Computed values

Mg2Pt6B (Fm-3m, #225), Ag replacing Mg, site fraction 1/8 / optPBE-vdW / DOS near EF (about ±0.4 eV) 0.543 states/eV per atom
B2 MoW, Pb replacing Mo, 12.5% Pb-doped / DFT (PBEsol) / DOS near EF (about ±0.4 eV) 0.554 states/eV per atom